First-principles data

C at the O position complexed with Si at the Hf position in hafnium dioxide [#29] (charge +1, spin 1/2, on the O site with 4 Hf at a mean 2.18 Å, about C1 symmetry, nucleus: Hf with 7 O at 2.01 to 2.36 Å, 3.23 Å from the atom with the most spin) was studied in r2SCAN on HSE06 geometries (remark: the electron may be partly the host's own), where its spin density integrated over the atom's Voronoi cell equals 0.009 electrons.